Simulation summary

[PBEsol] isolated Mo adatom on Al(111) whose top layer contains Ga at a fraction of 1/4 (remark: the same calculation in r2SCAN+rVV10 missed its lab check on metal adatoms; the adatom is metastable, as it's lower once it enters or rearranges the surface; functionals disagree on its spin; the added element's arrangement is assumed): energy of adsorption from the free atom (negative for stable adsorption) = -3.941 eV
[r2SCAN+rVV10] single bismuth atom on the (111) face of rhodium (remark: this method missed its lab check on metal adatoms; the slab's magnetism may be an artefact): energy of adsorption from the free atom (negative for stable adsorption) = -4.335 eV